3R-MoS2 (R3m, rhombohedral), Mg atom occupying a Mo lattice site (MgMo) / HSE06 / shortest Mg–S bond length, q = -3 2.47 Å / displacement of Mg from the lattice site in charge state -3 0.01 Å